Simulation summary

[r²SCAN+SOC] Lu6Ni2Sn (space group Immm), r2SCAN structure, axes a < b < c: ρ₀λ product along a (constant mean free path approximation) = 41.6 ×10⁻¹⁶ Ω m², resistivity–mean free path product for transport along b, constant-λ approximation = 50.6 ×10⁻¹⁶ Ω m², resistivity–mean free path product for transport along c, constant-λ approximation = 49.1 ×10⁻¹⁶ Ω m², ρ_0λ from the directionally averaged conductivity in the constant-mean-free-path approximation = 46.8 ×10⁻¹⁶ Ω m²
[transition-state theory on rev-vdW-DF2//r²SCAN+rVV10] Si(100)-(2×1), with one H on each dimer atom, carrying the product of MoO2Br2 → MoOBr2(H)* + O* (with what it took from the surface in brackets), reaction MoHOBr2* + H2 → MoH2Br2(OH)*, cell footprint 1.18 nm², gas pressure set to 10 Pa (remark: not checked against measurements; a higher saddle may lie on the way; the product can fall back, so it assumes a further step that takes 1 s; with estimated vibrations): log10 of the net turnover frequency in s⁻¹ at 150 °C, neglecting competing reactions = -19.4, log10 of the net turnover frequency in s⁻¹ at 250 °C, neglecting competing reactions = -17.9, log10 of the net turnover frequency in s⁻¹ at 350 °C, neglecting competing reactions = -16.9, log10 of the net turnover frequency in s⁻¹ at 450 °C, neglecting competing reactions = -16.2
[DFT (LDA)] Ba₃Zr₂O₇ (Ruddlesden-Popper), stress-free, space group Cmcm, the ideal Ruddlesden-Popper cell's axes a ≤ b, single domain at 0 K and fixed strain (remark: not checked against measurements; functionals give different space groups): effective dielectric constant along the b axis over a ±1 MV/cm field range = 46.5, induced polarisation along the b axis at 1 MV/cm = 4.03 μC/cm2, energy-storage density W at E = 1 MV/cm (E ∥ b) = 2.00 J/cm³
[optB88-vdW on rev-vdW-DF2 geometries] clean W(110), ordered monolayer of the amine C10H6F17N (R-NH2 → RNH2*, R = 1H,1H,2H,2H-perfluorodecyl) (remark: this kind of calculation missed its lab check): molecular areal density of lowest energy per molecule (candidates 2.36, 2.83 and 3.54) = 2.83 molecules/nm²